Calculated properties

[TASK] Al substituting for Ga near the pseudomorphic Al0.25Ga0.75N/GaN(0001) interface, GaN side of interface 1, the Ga-face (0001) of GaN facing Al0.25Ga0.75N, 6.2 Å in, 4 N neighbours (remark: one site in one model; shallow levels aren't counted): stable charge across the gap of GaN = 0.00 e
[TASK] Se-substituted N dangling bond (three Ga back-bonds) near the SiO2/polar GaN interface, SiO2/GaN interface 2, nitrogen-polar (000-1) orientation of the GaN, 1.0 Å into the GaN (remark: one site in one model; shallow levels aren't counted): stable charge across the gap of GaN = 0.00 e